{"formula": "BaSrZr2O6", "sg": "Amm2", "xc": "DFT (PBEsol)", "V/N [Å³/atom]": 14.4}
{"formula": "Ba3B2As4", "sg": "P212121", "xc": "DFT (PBEsol)", "crystallographic density D_x [g/cc]": 4.484, "average nearest-neighbour interatomic distance [Å]": 2.299, "a [Å]": 4.766, "length of lattice vector b [Å]": 13.50, "unit-cell parameter c [Å]": 16.89, "mean distance between the As site and its first-shell neighbors [Å]": 1.866}
{"formula": "SrHf7", "sg": "Pmm2", "case": "+1.5% biaxial strain in the (001) plane", "xc": "WC", "N(E) within ~0.2 eV of E_F [states/eV per atom]": 0.874}
{"formula": "SiSn", "sg": "F-43m", "xc": "DFT (PBE)", "crystallographic density D_x [g/cc]": 4.362, "average nearest-neighbour interatomic distance [Å]": 2.628, "a [Å]": 6.069, "minimum pair distance r_min around Sn sites [Å]": 2.628}
{"formula": "HfNb4C2N3", "sg": "R3m", "xc": "PET-MAD-S 1.6 (machine-learned potential)", "formation energy per atom [eV per atom]": -1.13}
{"formula": "delta-NiIn", "xc": "DFT-LDA", "N(E) within ~0.2 eV of E_F [states/eV per atom]": 0.473, "average electron speed at the Fermi level [10⁵ m/s]": 7.074}
{"formula": "PbB2CGe", "sg": "Ima2", "case": "under 6 GPa pressure", "xc": "DFT (PBE)", "remark": "doubtful", "N(E) within ~0.2 eV of E_F [states/eV per atom]": 0.157}
{"formula": "Pb2SSe", "sg": "C2/m", "case": "(001) in-plane biaxial strain of +1%", "xc": "r2SCAN meta-GGA", "V/N [Å³/atom]": 28.4}
{"formula": "AlSbFe2O6", "sg": "R3", "xc": "DFT (PBE)", "net magnetic moment μ [μB/atom]": 0.00}
{"formula": "Zn4PTe2Br", "sg": "Pmm2", "xc": "DFT (PBEsol)", "m_e* [m₀]": 0.11}
{"formula": "GeScSb3S7", "sg": "P3m1", "case": "uniaxially strained by -1% along [0001]", "xc": "HSE06 hybrid DFT", "computed min. direct gap [eV]": 0.985}
{"formula": "W4S5Se3", "sg": "Pm", "case": "Pm order with 45% unlike pairs", "xc": "GFN1-xTB (tight binding)", "computed min. direct gap [eV]": 1.744}